gas-phase dissociative electron attachment e⁻ + Si(iPr)F3 → Si(iPr)F2 + F⁻ by PBE0-D3(BJ)//ωB97X-D3(BJ) (remark: not checked against measurements) -> thermochemical threshold energy at 0 K 3.52 eV